When orthorhombic MoWGe$_2$Si$_2$ [Amm2] (+3% biaxial strain in the (001) plane, other dimensions held) is calculated with r²SCAN (remark: doubtful), the average DOS within approximately ±0.2 eV of the Fermi level is 0.100 states/eV per atom. When tetragonal lead copper cadmium oxide Pb$_2$CuCdO$_4$ [P4/mmm] (at 6 GPa) is calculated with GGA-PBE, the average DOS within approximately ±0.2 eV of the Fermi level is 0.106 states/eV per atom. When NbTi3Si4 [Pmmm] (-0.75% biaxial strain in the (100) plane) is calculated with LDA, the average DOS within approximately ±0.2 eV of the Fermi level is 0.579 states/eV per atom, the E(ε) − E(0) is 1.099 meV/atom and the half-trace of the in-plane stress tensor (compression negative) is -1.566 GPa. We ran GGA-PBEsol on Ga3P2Sb [P3m1] (-1% biaxial strain in the (0001) plane) and found that its average DOS within approximately ±0.2 eV of the Fermi level is 0.041 states/eV per atom, its E(ε) − E(0) is 2.447 meV/atom and its half-trace of the in-plane stress tensor (compression negative) is -1.611 GPa. We ran LDA on tetragonal Rh-Au-Pb compound RhAuPb$_4$ [I422] and found that its average DOS within approximately ±0.2 eV of the Fermi level is 0.474 states/eV per atom. When Pd4Se [P-421c] (-0.5% biaxial strain in the (001) plane) is calculated with r²SCAN, the average DOS within approximately ±0.2 eV of the Fermi level is 0.459 states/eV per atom, the E(ε) − E(0) is 0.372 meV/atom and the half-trace of the in-plane stress tensor (compression negative) is -0.692 GPa. When rhombohedral HfSi$_4$CGe$_4$ [R3m] is calculated with LAK, the average DOS within approximately ±0.2 eV of the Fermi level is 0.393 states/eV per atom. We ran PBEsol+SOC on SnGe3 [P3m1] and found that its average DOS within approximately ±0.2 eV of the Fermi level is 0.097 states/eV per atom. When SrNbO2S [P4/mmm] is calculated with LDA, the average DOS within approximately ±0.2 eV of the Fermi level is 0.258 states/eV per atom, the Voigt–Reuss–Hill shear modulus is 69.59 GPa, the E$_{VRH}$ is 180.6 GPa, the C$_{11}$ is 366.6 GPa, the C$_{12}$ is 124.5 GPa and the C$_{13}$ is 39.68 GPa. We ran LDA on ZnAl2GeO6 [P-6m2] and found that its average DOS within approximately ±0.2 eV of the Fermi level is 0.076 states/eV per atom. We ran GGA-PBEsol on monoclinic bismuth ruthenium cobalt oxide Bi$_2$RuCoO$_6$ [C2/m] (at 3 GPa) (remark: doubtful) and found that its average DOS within approximately ±0.2 eV of the Fermi level is 0.566 states/eV per atom, its spin polarization ratio near the Fermi energy is -2.83 % and its maximum atom-resolved spin moment is 0.668 μB. We ran GGA-PBEsol on a sheet of NiSe (+1% biaxial strain in its plane) and found that its average DOS within approximately ±0.2 eV of the Fermi level is 1.230 states/eV per atom, its E(ε) − E(0) is 0.460 meV/atom and its average in-plane stress (tensile positive) is 0.364 N/m. When cubic Ag-Hg-Sn compound Ag$_2$HgSn [F-43m] is calculated with AM05, the average DOS within approximately ±0.2 eV of the Fermi level is 0.406 states/eV per atom and the avg. Fermi velocity v$_F$ is 9.939 10⁵ m/s. We ran TPSS on monoclinic V-Nb-Mo compound VNbMo$_2$ [P2/m] and found that its average DOS within approximately ±0.2 eV of the Fermi level is 0.714 states/eV per atom and its avg. Fermi velocity v$_F$ is 5.336 10⁵ m/s. When trigonal molybdenum chromium nitride Mo$_3$CrN$_4$ [P-3m1] (+1.6% uniaxial strain along [1-100], other dimensions held) is calculated with GGA-PBE, the average DOS within approximately ±0.2 eV of the Fermi level is 0.586 states/eV per atom. When rhombohedral ordered Si$_{0.5}$Ge$_{0.3}$Sn$_{0.2}$ [R3m] (+0.75% biaxial strain in the (0001) plane) is calculated with GGA-PBE, the average DOS within approximately ±0.2 eV of the Fermi level is 0.053 states/eV per atom, the E(ε) − E(0) is 1.134 meV/atom and the half-trace of the in-plane stress tensor (compression negative) is 1.082 GPa.